tetragonal Ti3Cu4 (space group #139), uniaxially strained by +0.5% along [001]; EAM (force field) (remark: doubtful: it relaxed to a cell whose proportions differ from the given one's by over 8%); energy relative to the unstrained structure: 0.047 meV/atom; uniaxial stress (tension positive): 0.205 GPa
trigonal Y2O2Se (space group #164), [11-20] axis strained by -3%, remaining dimensions unchanged; DFT-r2SCAN; energy relative to the unstrained structure: 10.58 meV/atom; uniaxial stress (tension positive): -6.517 GPa
GaN, uniaxially strained by -1.2% along [1-100]; DFT-r2SCAN; energy relative to the unstrained structure: 1.570 meV/atom; uniaxial stress (tension positive): -3.629 GPa
orthorhombic Zr4RuCu (space group #65), (100) in-plane biaxial strain of +1%, no out-of-plane cell relaxation; PET-OMAD-S (machine-learned potential); energy relative to the unstrained structure: 3.145 meV/atom; average in-plane stress (tensile positive): 2.611 GPa
trigonal KCdSbCl6 (space group #149), -3% equibiaxial strain in (0001); DFT-PBEsol; energy relative to the unstrained structure: 5.307 meV/atom; average in-plane stress (tensile positive): -0.904 GPa
rocksalt InN, [110], [001] shear strain component = +2.25%; MACE-MPA-0 (machine-learned potential); energy relative to the unstrained structure: 2.172 meV/atom; shearing stress: 2.394 GPa
rhombohedral ZnCd4S2Se3 (space group #160), +1% equibiaxial strain in (0001); PET-OMAD-S (machine-learned potential); energy relative to the unstrained structure: 1.458 meV/atom; average in-plane stress (tensile positive): 0.889 GPa
rhombohedral RbK2ScCl6 (space group #148), uniaxially strained by +1.5% along [11-20]; DFT (LDA); energy relative to the unstrained structure: 0.349 meV/atom; uniaxial stress (tension positive): 0.263 GPa
bismite (Bi2O3), (001) in-plane biaxial strain of +1.6%, no out-of-plane cell relaxation; CHGNet 0.3.0+D3(BJ) (machine-learned potential) (remark: doubtful: it relaxed to a cell whose proportions differ from the given one's by over 8%); energy relative to the unstrained structure: 2.990 meV/atom; average in-plane stress (tensile positive): 1.754 GPa
9R-BaRuO3 (space group R-3m), -2.4% uniaxial strain along [11-20]; r²SCAN+SOC; energy relative to the unstrained structure: 3.894 meV/atom; uniaxial stress (tension positive): -3.745 GPa
tetragonal BaPbO3, +2% equibiaxial strain in (100); PBE0; energy relative to the unstrained structure: 7.885 meV/atom; average in-plane stress (tensile positive): 3.858 GPa
rhombohedral ordered CaS0.5Se0.5 (space group #166), (0001) in-plane biaxial strain of +1.5%, no out-of-plane cell relaxation; PET-OMAD-S (machine-learned potential); energy relative to the unstrained structure: 4.098 meV/atom; average in-plane stress (tensile positive): 1.791 GPa
zinc-blende InP (space group F-43m), +1% biaxial strain in the (110) plane; DFT-PBEsol; energy relative to the unstrained structure: 2.009 meV/atom; average in-plane stress (tensile positive): 1.277 GPa
rhombohedral InGaAl2N4 (space group #160), -1.2% equibiaxial strain in (0001); PET-OMAD-S (machine-learned potential); energy relative to the unstrained structure: 4.073 meV/atom; average in-plane stress (tensile positive): -4.651 GPa
zinc-blende CdSe (space group F-43m), -3% biaxial strain in the (110) plane, other dimensions held; r²SCAN-L; energy relative to the unstrained structure: 19.99 meV/atom; average in-plane stress (tensile positive): -3.575 GPa
Mg4TaNbN6 (space group Cm), +0.8% biaxial strain in the (100) plane; DFT-PBEsol; energy relative to the unstrained structure: 0.807 meV/atom; average in-plane stress (tensile positive): 1.240 GPa